Simulation summary

According to transition-state theory on optB88-vdW//r²SCAN+rVV10, the reaction N-H* + Si2H6 → N-SiH2(SiH3)* + H2 on amorphous Si2N2O with surface coverages of 1.7 nm⁻² for NH2, 3.4 nm⁻² for OH and 3.4 nm⁻² for NH (lateral cell area 1.18 nm², under 10 Pa of gas) (remark: r2SCAN+rVV10 missed its lab check on sticking probabilities; its edge-sharing tetrahedra may be unusually reactive; one patch of a glass that a learned potential made; the slab has a lower form; with estimated vibrations) has a log10 of the site-normalized net reaction rate in s⁻¹ at 150 °C, with competing channels neglected of -12.5, a log10 of the site-normalized net reaction rate in s⁻¹ at 250 °C, with competing channels neglected of -10.2, a log10 of the site-normalized net reaction rate in s⁻¹ at 350 °C, with competing channels neglected of -8.6 and a log10 of the site-normalized net reaction rate in s⁻¹ at 450 °C, with competing channels neglected of -7.5.
At the ωB97M-V//ωB97X-D3(BJ) level, the formation of IrCl(CO)2 and BCl2OC(CH3)(CHC(CH3)(O)) from Ir(acac)(CO)2 and BCl3 via gas-phase ligand exchange (acac: acetylacetonate) (remark: not checked against measurements) shows a TS enthalpy at 298 K relative to separated reactants (singlet pathway, step 1 of 2) of -12.1 kJ/mol.
According to r²SCAN+rVV10, a gain peak (mostly the antisymmetric C-H stretch of CH3 bonded to C; the highest in wavenumber of 3 such) in the infrared difference spectrum (after less before, reacting groups only, field normal to the surface, 20 cm-1 line width) of the step AsH2C(CH3)3(g) → AsHC(CH3)3* + H* (at two bonded surface atoms (bare Al and bare As)) on clean AlAs(110) (in-plane cell area of 1.4 nm²) (remark: not checked against measurements; the product may have lower forms) has an IR intensity gain per cell, expressed as a single line of equal peak height of 11 km/mol.
At the r2SCAN level, an O atom (neighbours Ga at 1.92 Å (which has 5 O), Zn at 1.94 Å (5 O), In at 2.28 Å (5 O), In at 2.29 Å (5 O); 2.97 Å from the defect) at an O vacancy (charge +1; the missing O was bonded to 3 In; nearest metals In at 2.0 Å, In at 2.2 Å, In at 2.8 Å, Ga at 3.3 Å and Ga at 3.9 Å) in amorphous 1:2:1 indium-gallium-zinc oxide (remark: not checked against measurements; a learned potential made the glass; this form is never the stable one in HSE06) shows an isotropic hyperfine interaction constant of the ¹⁷O nucleus of -87.0 MHz, a principal ¹⁷O hyperfine coupling constant of smallest magnitude of -72.0 MHz, a ¹⁷O HFC tensor principal value of intermediate magnitude of -72.0 MHz and a largest-magnitude principal value of the ¹⁷O hyperfine tensor of -116 MHz.